Q: What does r²SCAN give for Ba2AuIn (P4/mmm)?
A: The mean Bader charge (Ba) is 1.16 e, the mean Bader charge (Au) is -1.23 e and the mean Bader charge (In) is -1.10 e.

Q: What does r2SCAN + SOC give for Ba3Fe2O5Br2 (I213)?
A: The orbital moments (spins along a, Fe) is 0.013 μB.

Task: estimate the r²SCAN result for Sc2HfRh3Ge3 (Amm2).
Answer: elastic constant (C44) 81.1 GPa, elastic constant (C55) 82.4 GPa and elastic constant (C66) 88.9 GPa

Task: estimate the r2SCAN+rVV10 result for Rb3HgGe2Br9 (P-3m1).
Answer: field gradient Vzz (Ge) -0.23 ×10²¹ V/m², field gradient's asymmetry (Ge) 0.00, quadrupole coupling size (Ge) 1.10 MHz and highest NQR line (Ge) 0.183 MHz

Q: What does r2SCAN+U give for Ce3(BO3)2Cl3 (P63/m)?
A: The magnetic moment is 0.21 μB per atom.

Task: estimate the r2SCAN+U result for MgGe4V8O16F8 (P1).
Answer: magnetic moment 0.00 μB per atom

Task: estimate the r²SCAN result for SrCuO2 (Cmcm).
Answer: mean Bader basin volume (Sr) 16.4 Å³, mean Bader basin volume (Cu) 12.3 Å³ and mean Bader basin volume (O) 14.1 Å³

Task: estimate the r²SCAN result for Sr2Ir2CuSi3 (Amm2).
Answer: bulk modulus 111 GPa